DFT results

formula	space group	system	functional	remark	result	measured
LuBiTe3	R3m, #160	-	r²SCAN+D4	-	lattice thermal conductivity in its worst direction at 300 K by the Boltzmann equation in r2SCAN 0.77 W/(m K); mean width of the phonons, as a share of their frequency, at 300 K by the Boltzmann equation in r2SCAN 1.6 %; ratio of the lattice thermal conductivity in r2SCAN with dispersion forces at 300 K in the best direction to that in the worst 3.6; free path beyond which half of the heat is carried at 300 K by the Boltzmann equation in r2SCAN 46.7 nm; mean lattice thermal conductivity with one isotope of each element at 300 K by the Boltzmann equation in r2SCAN 2.12 W/(m K); lattice thermal conductivity in r2SCAN with dispersion forces at 300 K in the best direction 2.8 W/(m K)	-
Cu2GeTe3	Imm2	-	r2SCAN	-	width of the hyperbolic range of photon energy 0.00 eV; chroma C* 4; lightness L* 64; redness a* -3; yellowness b* -2; least plasma energy over polarisations 1.21 eV	-
KNaCu2F6	P2/m, #10	-	r2SCAN	-	volume 12.8 Å³ per atom	-
BaCdSb2	I4/mmm, #139	-	r²SCAN+rVV10	-	calculated band gap 0.00 eV	-
TiTe	P6_3/mmc, #194	-	r²SCAN+rVV10	-	energy of formation -0.78 eV per atom	-
Sr2ZnGeN	P2_1/m, #11	-	r²SCAN+rVV10	-	volume 22.9 Å³ per atom	-
CaZrTaN3	P3m1, #156	-	r2SCAN	-	energy of formation -1.57 eV per atom	-
TlICl2	R-3m, #166	-	r²SCAN+rVV10	-	net moment 0.00 μB per atom	-
PdAs3	Im-3, #204	-	r²SCAN+rVV10	-	field gradient Vzz at As 8.08 10²¹ V/m²; asymmetry η of the gradient at As 0.89; quadrupole resonance frequency of ⁷⁵As 34.2 MHz; quadrupole coupling of ⁷⁵As 60.7 MHz	-
CaTeO3	Pnma, #62	-	HSE06	-	calculated least direct gap 4.80 eV; density 4.71 g/cm³	-
AsSeI	P2_1/c, #14	-	r²SCAN+rVV10	without LO-TO splitting	top optical phonon 266 cm⁻¹	-
YPO4	I4_1/amd, #141	temperature: 300, grain: 20	Boltzmann equation in PET-MAD, on a structure that the potential relaxed and DFT didn't	-	share of the lattice thermal conductivity that is tunnelling between modes at 300 K by the Boltzmann equation in a learned potential 2 %; share of the heat-carrying phonons' scattering that is by four-phonon collisions at 300 K by the Boltzmann equation in a learned potential 6 %; free path beyond which half of the heat is carried at 300 K by the Boltzmann equation in a learned potential 40.4 nm; mean lattice thermal conductivity in grains of 20 nm at 300 K by the Boltzmann equation in a learned potential 5.92 W/(m K)	-
LiAu2	I4/mmm, #139	-	phonons alone in PBEsol, at 300 K	-	mean free path of electrons at 300 K 27.7 nm	-
Cd(NO3)Cl	Pnma, #62	-	r²SCAN+rVV10	-	calculated least direct gap 3.79 eV	-
Ba4OBr6	P6_3mc, #186	-	r²SCAN+rVV10	-	calculated band gap 4.98 eV	-
Ge2ICl7	R3, #146	-	rev-vdW-DF2	-	volume 33.0 Å³ per atom	-
Th2AgSi3	Imm2, #44	-	r2SCAN	-	density 8.49 g/cm³; cohesive energy 5.39 eV/atom; states at Fermi level 0.486 per eV per atom	-
Cu3Be2H	I4/mmm, #139	-	r2SCAN	-	net moment 0.00 μB per atom	-
ScInCl6	R3, #146	-	r²SCAN+rVV10	-	highest vibration at Γ, without the longitudinal shift 324 cm⁻¹; strongest Raman line between 120 and 400 cm⁻¹ 271 cm⁻¹; scattering efficiency of the strongest Raman line between 120 and 400 cm⁻¹ 303.9 10⁻⁹ per cm and steradian; scattering efficiency of all the Raman lines between 120 and 400 cm⁻¹, longitudinal ones aside 482.3 10⁻⁹ per cm and steradian; share of the strongest Raman line between 120 and 400 cm⁻¹ in the spectrum's area 61 %	-
KN3	Pa-3	-	r²SCAN+rVV10	-	bulk modulus 20 GPa	KN3 (I4/mcm): bulk modulus 18.6 GPa
Li2MgTiO3	R3m, #160	-	r2SCAN	-	calculated least direct gap 0.19 eV	-
Ge3Te2I2	R-3m, #166	-	r²SCAN+rVV10	-	density 5.72 g/cm³; cohesive energy 3.00 eV/atom	-
Zr3Ti2Sn3	P6_3/mcm, #193	-	PBEsol	-	calculated band gap 0.00 eV	-
KAu2Cd3Sb	P4/nmm	-	r²SCAN+rVV10	-	lowest plasma frequency of any direction 1.36 eV; highest plasma frequency of any direction 5.10 eV; root-mean-square Fermi velocity 8.69 10⁵ m/s; resistivity times mean free path 26.3 10⁻¹⁶ Ω m²; resistivity times mean free path, along the best axis 18.7 10⁻¹⁶ Ω m²; resistivity times mean free path, along the worst axis 137.8 10⁻¹⁶ Ω m²	-